formula & symmetry & method & result & experimental value \\
\hline
Li$_{2}$BaCdAs$_{2}$ & Pmc2$_{1}$, #26 & DFT (r2SCAN) & ρ$_{calc}$ 4.88 g/cc; energy relative to the most stable decomposition products 0 meV atom⁻¹; E$_{coh}$ per atom 2.92 eV atom⁻¹ & - \\
needle-like SrHfSe$_{3}$ & - & r2SCAN+rVV10 & ρ$_{calc}$ 6.56 g/cc; energy relative to the most stable decomposition products 2 meV atom⁻¹; E$_{coh}$ per atom 5.23 eV atom⁻¹ & - \\
LaYPS & I41md & DFT (r2SCAN) & ρ$_{calc}$ 4.94 g/cc; E$_{coh}$ per atom 5.73 eV atom⁻¹; DOS(E$_{F}$) 0.34 per eV per atom & - \\
As$_{2}$O$_{3}$ & Fdd2, #43 & r2SCAN+rVV10 & ρ$_{calc}$ 4.11 g/cc; energy relative to the most stable decomposition products 35 meV atom⁻¹; E$_{coh}$ per atom 4.20 eV atom⁻¹ & As2O3 (arsenolite (cubic), Fd-3m): density = 3.865 g/cm³ (298 K); As2O3 (arsenolite, Fd-3m): cohesive energy = 4.1007 eV per atom (0 K) \\